According to DFT (PBEsol), Zn13Fe2S6Se9 (space group P1) (far pair) (remark: doubtful: the reference from which the result counts may be unsound) has a pair binding energy (negative = bound) of -0.074 eV.
At the DFT (r2SCAN) level, W on the Ta site (WTa) (next to 12 Co and 4 Ta) in Co<sub>8</sub>Ta<sub>3</sub>Ti (space group No. 115) (substitution level 1/6) shows a DOS near E<sub>F</sub> (about ±0.4 eV) of 1.065 states/eV per atom, a spin polarization near the Fermi level of -5.87 %, a total magnetization of the cell of 23.44 μ_B and a largest single-site spin moment (m<sub>max</sub>) of 1.540 μ_B.
At the DFT (PBEsol) level, Ti<sub>3</sub>WO<sub>8</sub> (space group No. 5) shows a DOS near E<sub>F</sub> (about ±0.4 eV) of 0.609 states/eV per atom, a spin polarization near the Fermi level of 28.22 % and a largest single-site spin moment (m<sub>max</sub>) of 0.257 μ_B.
According to DFT (PBEsol), La4Cd2Zn2SbP3O4 (space group Fmm2) has a P–neighbour distance averaged over the 4 closest atoms of 2.589 angstrom.
At the hybrid DFT (HSE06) level, a neutral Ta vacancy in TaNiP (space group Pnma) (24-atom cell, from the pure elements) (remark: doubtful: it includes the strain energy of another functional's geometry) shows a formation energy E<sub>f</sub> of 1.74 eV.
At the DFT (r2SCAN) level, neutral antisite Pb on the Ru sublattice (PbRu) in Ru<sub>2</sub>PbO<sub>6</sub> (space group No. 162) (periodic cell with 27 atoms) shows an average nearest-neighbor outward relaxation at the defect site of 0.234 angstrom and a max. displacement of host atoms of 0.241 angstrom.
At the r2SCAN+SOC level, Bi on the Mo site (BiMo) (site 3 of 3) in MoHfN<sub>2</sub> (space group No. 149) (substitution level 1/9) (remark: doubtful: it includes the strain energy of another functional's geometry) shows a ΔE<sub>sub</sub> of 5.52 eV.
According to DFT (r2SCAN), AuAg<sub>3</sub>Ca<sub>2</sub>Ge<sub>2</sub>S<sub>8</sub> (space group No. 3) has a cell volume per atom of 22.2 Å³ per atom.
According to rVV10, Se on the I site (SeI) in ZrIBr<sub>2</sub> (space group No. 38) (substitution level 1/8) has a ΔE<sub>sub</sub> of -0.12 eV.
At the DFT (PBEsol) level, the neutral H interstitial (H<sub>i</sub>) in ordered Rb<sub>0.5</sub>K<sub>0.5</sub>IO<sub>3</sub> (space group No. 6) (supercell size: 30 atoms, reference: pure elements) shows a formation energy E<sub>f</sub> of 2.48 eV.
According to DFT (PBEsol), the neutral Al vacancy (VAl) (site 3 of 3) in Al<sub>4</sub>Ag<sub>3</sub>MgSr<sub>2</sub> (space group No. 115) (supercell size: 30 atoms, reference: pure elements) has a formation energy E<sub>f</sub> of 0.32 eV.
According to DFT (r2SCAN), Si on the Sn site (SiSn) (next to 3 Au and 1 Sb) in Sn<sub>2</sub>Au<sub>2</sub>Sb (space group No. 36) (substitution level 1/12) has an a of 4.322 angstrom, a lattice parameter b of 12.84 angstrom, a lattice constant c of 9.481 angstrom, an average distance from the dopant site to its 4 nearest neighbors of 2.515 angstrom and an atomic volume change ΔΩ/Ω<sub>0</sub> of -1.497 %.
At the DFT (PBEsol) level, Al<sub>6</sub>SbPAs<sub>4</sub> (space group No. 8) shows a static k value of 11.8.
At the hybrid DFT (HSE06) level, the neutral Pt vacancy (VPt) (site 1 of 2) in Pt<sub>3</sub>Cs<sub>2</sub>Te<sub>4</sub> (space group No. 69) (supercell size: 36 atoms, reference: pure elements) (remark: doubtful: it includes the strain energy of another functional's geometry) shows a formation energy E<sub>f</sub> of 2.65 eV.
At the DFT (r2SCAN) level, neutral antisite Zr on the vanadium sublattice (Zr<sub>V</sub>) in WV<sub>3</sub>Zr<sub>2</sub> (space group No. 166) (periodic cell with 24 atoms) shows a DOS near E<sub>F</sub> (about ±0.4 eV) of 1.301 states/eV per atom.
At the vdW-DF-cx level, the neutral Al vacancy (VAl) (6-fold site) in ordered MgIn<sub>0.5</sub>Al<sub>1.5</sub>O<sub>4</sub> (space group No. 12) (periodic cell with 28 atoms) shows a calculated largest energy gap near the Fermi level of 3.387 eV and a calculated gap between the highest occupied and lowest unoccupied levels of 0.000 eV.